Calculated properties

1. Al2PAs (No. 166): r²SCAN unit-cell edge length a 3.626 Å, lattice constant c 36.07 Å, density 3.878 g cm⁻³, average nearest-neighbor distance 2.553 Å, min. As–1NN distance 2.602 Å, first-shell As bond distance (max.) 2.642 Å
2. InMg2 (No. 71): RPA@r²SCAN (remark: doubtful: it includes the strain energy of another functional's geometry) E_form -0.1 eV per atom
3. RaSrSTe (R3m), +1% uniaxial strain along [0001]: r²SCAN+rVV10 E(ε) − E(0) 0.484 meV per atom, uniaxial stress (+ tensile, − compressive) 0.443 GPa
4. Sn2ZrSSe5 (No. 156): rVV10 (remark: doubtful: the gap is so narrow that the bands may be inverted) hole eff. mass (directional harmonic avg.) 0.528 m_0